Calculated properties

rev-vdW-DF2 predicts that 3R-WS2 in No. 160 (pressurized to 6 GPa) has a change in volume of -8.543 %.

HSE06 gives BiCa4Te2Br in No. 139 (pressurized to 1 GPa) a change in volume of -2.762 %.

r2SCAN gives AgAlS2 in P-4m2 (at 1.5 GPa) a change in volume of -1.994 %.

HSE06 predicts that WCaO4 in No. 88 (pressurized to 12 GPa) has a change in volume of -11.12 %.

r²SCAN+rVV10 gives PbO in No. 62 (pressurized to 1 GPa) a change in volume of -3.370 %.

r2SCAN gives zircon-type LuPO4 (pressurized to 4 GPa) a change in volume of -2.337 %.

HSE06 gives RuSrTeO6 in No. 149 (pressurized to 10 GPa) a change in volume of -8.553 %.

r2SCAN gives Bi6Ga5In in No. 156 (pressurized to 2 GPa) a change in volume of -4.273 %.

r2SCAN predicts that ZnIr2V in No. 123 (pressurized to 2 GPa) has a change in volume of -0.797 %.

r2SCAN predicts that ordered Cs0.5Rb1.5KAs in No. 156 (pressurized to 3 GPa) has a change in volume of -14.92 %.

r2SCAN predicts that ordered Cd0.25Zn0.75S in No. 160 (pressurized to 6 GPa) has a change in volume of -6.907 %.

r2SCAN predicts that Al2ScN3 in No. 119 (pressurized to 2.5 GPa) has a change in volume of -1.303 %.

HSE06 predicts that CaCd2ZnSe4 in R3m (at 1 GPa) has a change in volume of -2.052 %.

r2SCAN predicts that Ga2InPSb2 in No. 156 (pressurized to 2 GPa) has a change in volume of -3.367 %.

r2SCAN predicts that CdBeO2 in No. 122 (pressurized to 6 GPa) has a change in volume of -3.910 %.

r2SCAN predicts that Li3MoO3F3 in R3 (at 6 GPa) has a change in volume of -7.191 %.